Computed values

Formula & Space group & Case & Method & Remark & γ_surf [J/m^2] \\
\hline
monoclinic RhSbO4 & P2_1/c, monoclinic & (010) facet, 9.2 Å film & r2SCAN+rVV10 & - & 1.82 \\
L12 UAl3 & - & (111) facet, 4.9 Å film & HSE06 & not the ground state; doubtful: it includes the strain energy of another functional's geometry & 1.55 \\
tetragonal Fr2RbNbTe4 & I-42m, tetragonal & (100) facet, 13.8 Å film & PBEsol & doubtful: the cells may differ in a second way, such as a distortion that only some of them made, so their differences needn't come from the stated change & 0.14 \\
trigonal Ti2NbAl3 & P-3m1, trigonal & (11-20) facet, 9.0 Å film & LDA & doubtful: it includes the strain energy of another functional's geometry & 1.84 \\
Fe4Co3 & R-3m & (10-11) surface, 10.1 Å film & r2SCAN+rVV10 & doubtful: it includes the strain energy of another functional's geometry & 3.28 \\
tetragonal Au2GaSb & I-42d, tetragonal & (110) facet, 8.0 Å film & rMS-RPBEl & doubtful: it includes the strain energy of another functional's geometry & 0.38 \\
triclinic ZnTiO3 & P-1, triclinic & (010) facet, 9.7 Å film & r2SCAN & - & 0.65 \\
hexagonal ReO3 & P6/mmm, hexagonal & (10-10) facet, 15.4 Å film & PBEsol & - & 1.08 \\